Simulation summary

the transition state of the gas-phase protolysis Pt(CH2CHCH2)2 + HCOOH → Pt(CH2CHCH2)(HCOO) + CH3CHCH2, singlet path by ωB97X-D3(BJ) -> Pt···C separation in the bond undergoing cleavage 2.14 Å, Pt-C Mayer bond order (breaking bond) 0.87, H···O separation in the bond undergoing cleavage 1.18 Å, H-O Mayer bond order (breaking bond) 0.50, length of the forming Pt–O bond 2.14 Å, forming-bond Pt-O Mayer BO 0.35
gas-phase ligand exchange Pt(MeCp)(CH3)3 + SiH2Cl2 → Pt(MeCp)(CH3)2Cl + SiH2ClCH3 by ωB97X-D3(BJ) -> Pt–C interatomic distance for the bond that reacts in the first reactant 2.05 Å, MBO(Pt–C) for the reacting bond in the first reactant 0.95, Hirshfeld stockholder charge of the first reactant's platinum atom 0.49 e, length of the reacting Si–Cl bond in the second reactant 2.04 Å, Mayer bond order of the second reactant's reacting silicon–chlorine bond 1.18, Hirshfeld (stockholder) charge of silicon in the second reactant 0.35 e
the gas-phase ligand exchange Pt(CH3)2(cod) + SiH2Cl2 → Pt(CH3)(cod)Cl + SiH2ClCH3, cod: 1,5-cyclooctadiene by ωB97X-D3(BJ) -> Pt–C interatomic distance for the bond that reacts in the first reactant 2.06 Å, MBO(Pt–C) for the reacting bond in the first reactant 0.93, Hirshfeld stockholder charge of the first reactant's platinum atom 0.36 e, length of the reacting Si–Cl bond in the second reactant 2.04 Å, Mayer bond order of the second reactant's reacting silicon–chlorine bond 1.18, Hirshfeld (stockholder) charge of silicon in the second reactant 0.35 e
the gas-phase ligand exchange Pt(MeCp)(CH3)3 + SiH3N(CH3)2 → Pt(N(CH3)2)(MeCp)(CH3)2 + SiH3CH3 by ωB97X-D3(BJ) -> Pt–C interatomic distance for the bond that reacts in the first reactant 2.05 Å, MBO(Pt–C) for the reacting bond in the first reactant 0.95, Hirshfeld stockholder charge of the first reactant's platinum atom 0.49 e, length of the reacting Si–N bond in the second reactant 1.72 Å, Mayer bond order of the second reactant's reacting silicon–nitrogen bond 1.11, Hirshfeld (stockholder) charge of silicon in the second reactant 0.34 e
reactant complex of the gas-phase insertion Pt(CH3)2(cod) + SiF2 → Pt(SiF2CH3)(CH3)(cod), singlet; cod: 1,5-cyclooctadiene by ωB97X-D3(BJ) -> Pt–C separation for the bond that undergoes scission in the reaction 2.06 Å, Mayer bond order of the reaction's scissile Pt–C bond 0.96, Pt-Si bond distance (bond that forms during the reaction) 2.65 Å, Mayer bond order of the new Pt–Si bond made by the reaction 0.62, Si-C bond distance (bond that forms during the reaction) 3.15 Å, Mayer bond order of the new Si–C bond made by the reaction 0.04
the transition state of the gas-phase protolysis Pt(MeCp)(CH3)3 + HI → Pt(CH3)3I + MeCpH, singlet path; MeCpH: 1-methylcyclopentadiene by ωB97X-D3(BJ) -> Pt···C separation in the bond undergoing cleavage 2.36 Å, Pt-C Mayer bond order (breaking bond) 1.11, H···I separation in the bond undergoing cleavage 2.05 Å, H-I Mayer bond order (breaking bond) 0.52, length of the forming Pt–I bond 4.00 Å, forming-bond Pt-I Mayer BO 0.05
product complex (PC) for the ligand exchange Pt(CH2CHCH2)2(g) + SiH2Cl2(g) → Pt(CH2CHCH2)Cl(g) + SiH2ClCH2CHCH2(g), singlet by ωB97X-D3(BJ) -> Pt–C separation for the bond that undergoes scission in the reaction 2.19 Å, Mayer bond order of the reaction's scissile Pt–C bond 1.05, Si–Cl separation for the bond that undergoes scission in the reaction 3.93 Å, Mayer bond order of the reaction's scissile Si–Cl bond 0.00, Pt-Cl bond distance (bond that forms during the reaction) 2.33 Å, Mayer bond order of the new Pt–Cl bond made by the reaction 0.76
product complex (PC) for the ligand exchange Pt(CH2CHCH2)2(g) + Al(CH3)3(g) → Pt(CH2CHCH2)(CH3)(g) + Al(CH2CHCH2)(CH3)2(g), singlet by ωB97X-D3(BJ) -> Pt–C separation for the bond that undergoes scission in the reaction 2.21 Å, Mayer bond order of the reaction's scissile Pt–C bond 0.90, Al–C separation for the bond that undergoes scission in the reaction 2.84 Å, Mayer bond order of the reaction's scissile Al–C bond 0.13, Pt-C bond distance (bond that forms during the reaction) 2.08 Å, Mayer bond order of the new Pt–C bond made by the reaction 0.90
gas-phase silylation Pt(MeCp)(CH3)3 + SiH2Cl2 → Pt(SiHCl2)(MeCp)(CH3)2 + CH4 by ωB97X-D3(BJ) -> Pt–C interatomic distance for the bond that reacts in the first reactant 2.05 Å, MBO(Pt–C) for the reacting bond in the first reactant 0.95, Hirshfeld stockholder charge of the first reactant's platinum atom 0.49 e, length of the reacting H–Si bond in the second reactant 1.47 Å, Mayer bond order of the second reactant's reacting hydrogen–silicon bond 0.94
intermediate of the gas-phase ligand exchange Pt(CH3)3Cp + AlH3 → PtH(CH3)2Cp + AlH2(CH3), singlet, with both the old and the new bonds by ωB97X-D3(BJ) -> Pt–C separation for the bond that undergoes scission in the reaction 2.30 Å, Mayer bond order of the reaction's scissile Pt–C bond 0.41, Al–H separation for the bond that undergoes scission in the reaction 1.80 Å, Mayer bond order of the reaction's scissile Al–H bond 0.36, Pt-H bond distance (bond that forms during the reaction) 1.68 Å, Mayer bond order of the new Pt–H bond made by the reaction 0.50
gas-phase ligand exchange Pt(CH3)3Cp + SiH2Cl2 → Pt(CH3)2CpCl + SiH2ClCH3 by ωB97X-D3(BJ) -> Pt–C interatomic distance for the bond that reacts in the first reactant 2.05 Å, MBO(Pt–C) for the reacting bond in the first reactant 0.94, Hirshfeld stockholder charge of the first reactant's platinum atom 0.49 e, length of the reacting Si–Cl bond in the second reactant 2.04 Å, Mayer bond order of the second reactant's reacting silicon–chlorine bond 1.18, Hirshfeld (stockholder) charge of silicon in the second reactant 0.35 e
product complex of the gas-phase ligand exchange Pt(MeCp)(CH3)3 + AlCl3 → Pt(MeCp)(CH3)2Cl + Al(CH3)Cl2, singlet by ωB97X-D3(BJ) -> Pt–C separation for the bond that undergoes scission in the reaction 5.40 Å, Mayer bond order of the reaction's scissile Pt–C bond 0.00, Al–Cl separation for the bond that undergoes scission in the reaction 2.29 Å, Mayer bond order of the reaction's scissile Al–Cl bond 0.67, Pt-Cl bond distance (bond that forms during the reaction) 2.38 Å, Mayer bond order of the new Pt–Cl bond made by the reaction 0.50
gaseous Pt(CO)2(PH3)⁺, doublet, cation of: dicarbonyl(phosphine)platinum by ωB97X-D3(BJ) -> r(Pt-C) (center to ligand) 1.969 Å, Pt–P interatomic distance 2.312 Å, angle C-Pt-C 165 deg, C–Pt–P angle 97 deg
the product complex of the gas-phase ligand exchange Pt(MeCp)(CH3)3 + AlI3 → Pt(MeCp)(CH3)2I + Al(CH3)I2, singlet by ωB97X-D3(BJ) -> Pt–C separation for the bond that undergoes scission in the reaction 5.77 Å, Mayer bond order of the reaction's scissile Pt–C bond 0.00, Al–I separation for the bond that undergoes scission in the reaction 2.65 Å, Mayer bond order of the reaction's scissile Al–I bond 0.66, Pt-I bond distance (bond that forms during the reaction) 2.60 Å, Mayer bond order of the new Pt–I bond made by the reaction 0.62
gas-phase ligand exchange Pt(CH3)2(cod) + BH3 → PtH(CH3)(cod) + BH2CH3, cod: 1,5-cyclooctadiene by ωB97X-D3(BJ) -> Pt–C interatomic distance for the bond that reacts in the first reactant 2.06 Å, MBO(Pt–C) for the reacting bond in the first reactant 0.93, Hirshfeld stockholder charge of the first reactant's platinum atom 0.36 e, length of the reacting B–H bond in the second reactant 1.20 Å, Mayer bond order of the second reactant's reacting boron–hydrogen bond 0.98, Hirshfeld (stockholder) charge of boron in the second reactant 0.18 e
reactant complex of the gas-phase ligand exchange Pt(MeCp)(CH3)3 + AlH3 → PtH(MeCp)(CH3)2 + AlH2(CH3), singlet by ωB97X-D3(BJ) -> Pt–C separation for the bond that undergoes scission in the reaction 2.03 Å, Mayer bond order of the reaction's scissile Pt–C bond 0.99, Al–H separation for the bond that undergoes scission in the reaction 1.69 Å, Mayer bond order of the reaction's scissile Al–H bond 0.47, Pt-H bond distance (bond that forms during the reaction) 1.72 Å, Mayer bond order of the new Pt–H bond made by the reaction 0.44
gas-phase TS for protolytic formation of Pt(CH2CHCH2)Cl from Pt(CH2CHCH2)2 and HCl with release of CH3CHCH2, singlet path by ωB97X-D3(BJ) -> Pt···C separation in the bond undergoing cleavage 2.12 Å, Pt-C Mayer bond order (breaking bond) 1.41, H···Cl separation in the bond undergoing cleavage 1.82 Å, H-Cl Mayer bond order (breaking bond) 0.37, length of the forming Pt–Cl bond 3.18 Å, forming-bond Pt-Cl Mayer BO 0.16
gas-phase protolysis Pt(MeCp)(CH3)3 + CH3CH(CH3)OH → Pt(CH3CH(CH3)O)(MeCp)(CH3)2 + CH4 by ωB97X-D3(BJ) -> Pt–C interatomic distance for the bond that reacts in the first reactant 2.05 Å, MBO(Pt–C) for the reacting bond in the first reactant 0.95, Hirshfeld stockholder charge of the first reactant's platinum atom 0.49 e, length of the reacting H–O bond in the second reactant 0.96 Å, Mayer bond order of the second reactant's reacting hydrogen–oxygen bond 0.98
transition state of the gas-phase protolysis Pt(MeCp)(CH3)3 + HN(CH3)2 → Pt(N(CH3)2)(MeCp)(CH3)2 + CH4, singlet path by ωB97X-D3(BJ) -> Pt···C separation in the bond undergoing cleavage 2.38 Å, Pt-C Mayer bond order (breaking bond) 0.47, H···N separation in the bond undergoing cleavage 1.34 Å, H-N Mayer bond order (breaking bond) 0.35, length of the forming Pt–N bond 2.11 Å, forming-bond Pt-N Mayer BO 0.47
transition state of the gas-phase ligand exchange Pt(CH3)3Cp + AlH3 → PtH(CH3)3 + AlH2Cp, singlet path, step 1 of 2 by ωB97X-D3(BJ) -> Pt–C separation for the bond that undergoes scission in the reaction 2.32 Å, Mayer bond order of the reaction's scissile Pt–C bond 0.99, Al–H separation for the bond that undergoes scission in the reaction 1.59 Å, Mayer bond order of the reaction's scissile Al–H bond 0.83, Pt-H bond distance (bond that forms during the reaction) 2.68 Å, Mayer bond order of the new Pt–H bond made by the reaction 0.10
transition state of the gas-phase ligand exchange Pt(CH3)2(cod) + Si2H6 → PtH(CH3)(cod) + CH3SiH2SiH3, singlet path, step 2 of 2; cod: 1,5-cyclooctadiene by ωB97X-D3(BJ) -> Pt–C separation for the bond that undergoes scission in the reaction 2.30 Å, Mayer bond order of the reaction's scissile Pt–C bond 0.33, Si–H separation for the bond that undergoes scission in the reaction 3.53 Å, Mayer bond order of the reaction's scissile Si–H bond 0.00, Pt-H bond distance (bond that forms during the reaction) 1.57 Å, Mayer bond order of the new Pt–H bond made by the reaction 0.86